DFT results

monoclinic Ba4Sb3AsO14 [C2/m] was studied in PBEsol, where its hole mass (harmonic mean over directions) equals 1.485 m_e, its shear modulus (Hill average) equals 73.00 GPa, its Young's modulus (Hill average) equals 185.3 GPa, its highest zone-centre vibration of the computed cell equals 724.8 cm⁻¹, its Poisson's ratio (Hill average) equals 0.269 and its longitudinal speed of sound in a polycrystal equals 6.006 km/s. rhombohedral CaAgTeI [R-3m] was studied in vdW-DF3-opt1, where its hole mass (harmonic mean over directions) equals 0.495 m_e. triclinic AuSeCl [P-1] was studied in r2SCAN+rVV10 (remark: doubtful), where its hole mass (harmonic mean over directions) equals 1.563 m_e. Within LDA, tetragonal FrRbK2OBr2 [I4mm] (remark: doubtful) is found to have a hole mass (harmonic mean over directions) of 1.598 m_e. Within PBEsol, trigonal CaZn2As2 [P-3m1] is found to have a hole mass (harmonic mean over directions) of 0.144 m_e. rhombohedral LiAlSn2O6 [R3] was studied in r2SCAN (remark: doubtful), where its hole mass (harmonic mean over directions) equals 2.046 m_e. orthorhombic ordered KBr0.75Cl0.25 [Imm2] was studied in PBEsol, where its hole mass (harmonic mean over directions) equals 1.635 m_e, its shear modulus (Hill average) equals 3.26 GPa, its Young's modulus (Hill average) equals 8.99 GPa, its highest zone-centre vibration of the computed cell equals 143.6 cm⁻¹, its energy of mixing from KCl and KBr in the P63/mmc structure equals 3.565 meV/atom and its Poisson's ratio (Hill average) equals 0.377. monoclinic ordered CsK0.5Rb0.5AgP [Pm] was studied in AM05, where its hole mass (harmonic mean over directions) equals 1.673 m_e. Sb4Te4SeS [P2/m] was studied in r2SCAN+rVV10 (remark: doubtful: the gap is so narrow that the bands may be inverted), where its hole mass (harmonic mean over directions) equals 0.092 m_e. Within r2SCAN, monoclinic ordered Mg0.25Zn0.5Cd0.25S0.5Se0.5 [Pm] is found to have a hole mass (harmonic mean over directions) of 0.415 m_e, a highest zone-centre vibration of the computed cell of 345.8 cm⁻¹ and an energy of mixing from MgCd3S2Se2 and MgZn3S2Se2 in the Pm structure of -1.104 meV/atom. monoclinic SnTaSbO6 [C2] was studied in AM05, where its hole mass (harmonic mean over directions) equals 1.248 m_e. rhombohedral ordered Mg0.5Zn0.5Se [R-3m] was studied in PBEsol+U (remark: doubtful), where its hole mass (harmonic mean over directions) equals 0.538 m_e. Fr2Li3IBr4 [Cm] was studied in PBEsol (remark: doubtful), where its hole mass (harmonic mean over directions) equals 1.303 m_e. trigonal ordered Hg0.2Zn0.8Te [P3m1] was studied in r2SCAN, where its hole mass (harmonic mean over directions) equals 0.271 m_e. Within r2SCAN, triclinic AgCuCdSnSeS3 [P1] is found to have a hole mass (harmonic mean over directions) of 0.248 m_e, a highest zone-centre vibration of the computed cell of 316.4 cm⁻¹ and an energy of mixing from AgCuCdSnSe4 and AgCuCdSnS4 in the I-4 structure of 1.784 meV/atom. orthorhombic ScCN2F [Cmcm] was studied in LDA, where its hole mass (harmonic mean over directions) equals 0.751 m_e, its shear modulus (Hill average) equals 61.89 GPa, its Young's modulus (Hill average) equals 156.0 GPa, its Poisson's ratio (Hill average) equals 0.260 and its longitudinal speed of sound in a polycrystal equals 7.339 km/s. tetragonal ordered RbCaAs0.5Sb0.5 [P4mm] was studied in PBEsol (remark: doubtful), where its hole mass (harmonic mean over directions) equals 1.517 m_e. Within LDA, tetragonal ordered Si0.5Ge0.5S2 [I4_1/a] is found to have a hole mass (harmonic mean over directions) of 0.909 m_e, a highest zone-centre vibration of the computed cell of 587.6 cm⁻¹ and an energy of mixing from GeS2 and SiS2 in the P42/nmc structure of -4.056 meV/atom. orthorhombic Ra3SrO4 [Cmmm] was studied in mBJ, where its hole mass (harmonic mean over directions) equals 1.003 m_e. Within WC, tetragonal Zr2N2O [I4/mmm] (remark: doubtful) is found to have a hole mass (harmonic mean over directions) of 0.736 m_e. rhombohedral ordered Cs0.5K0.5Se3At [R3] was studied in AK13 (remark: doubtful), where its hole mass (harmonic mean over directions) equals 5.201 m_e. Within LDA, CaInO2I [C2/m] is found to have a hole mass (harmonic mean over directions) of 0.882 m_e, a shear modulus (Hill average) of 21.24 GPa, a Young's modulus (Hill average) of 57.25 GPa, a Poisson's ratio (Hill average) of 0.348 and a longitudinal speed of sound in a polycrystal of 4.150 km/s. rhombohedral ordered In0.2Al0.8P [R3m] was studied in r2SCAN+D4, where its hole mass (harmonic mean over directions) equals 0.392 m_e. CsHgF [P4/nmm] was studied in LMBJ, where its hole mass (harmonic mean over directions) equals 1.701 m_e. Within r2SCAN+D3(BJ)-ATM, monoclinic Al2HfO5 [C2/c] is found to have a hole mass (harmonic mean over directions) of 1.287 m_e. Within r2SCAN, CdPbSeTe [P3m1] is found to have a hole mass (harmonic mean over directions) of 0.668 m_e. rhombohedral CsLaSeTe [R3m] was studied in r2SCAN, where its hole mass (harmonic mean over directions) equals 0.632 m_e. CaMg3As2N6 [P1] was studied in PBEsol, where its hole mass (harmonic mean over directions) equals 1.474 m_e, its shear modulus (Hill average) equals 63.09 GPa, its Young's modulus (Hill average) equals 162.4 GPa, its highest zone-centre vibration of the computed cell equals 843.3 cm⁻¹, its energy of mixing from Mg2AsN3 and Ca2AsN3 in the Cmc21 structure equals 13.67 meV/atom and its Poisson's ratio (Hill average) equals 0.287. BaSr4O5 [C2/m] was studied in LDA (remark: doubtful), where its hole mass (harmonic mean over directions) equals 1.251 m_e. Within r2SCAN, triclinic ordered In0.5Al0.25Ga0.25Se [P1] is found to have a hole mass (harmonic mean over directions) of 0.370 m_e, a shear modulus (Hill average) of 10.46 GPa, a Young's modulus (Hill average) of 26.11 GPa, a highest zone-centre vibration of the computed cell of 382.1 cm⁻¹, an energy of mixing from InAlSe2 and InGaSe2 in the P-1 structure of 1.666 meV/atom and a Poisson's ratio (Hill average) of 0.247. tetragonal AgCuMgSiSe4 [I-4] was studied in r2SCAN, where its hole mass (harmonic mean over directions) equals 0.429 m_e. rhombohedral Au3TaS3Te [R3m] was studied in PBEsol, where its hole mass (harmonic mean over directions) equals 0.448 m_e, its shear modulus (Hill average) equals 20.07 GPa, its Young's modulus (Hill average) equals 51.22 GPa, its elastic constant C11 equals 69.26 GPa and its elastic constant C12 equals 25.13 GPa.